Calculated properties

A neutral missing As atom (v_As) (site 6 of 6) in ordered Ga0.5Al0.5As (Cm, no. 8) (36-atom cell, from the pure elements) was studied in MS2 (remark: doubtful: it includes the strain energy of another functional's geometry), where its ΔE_f equals 3.7 eV.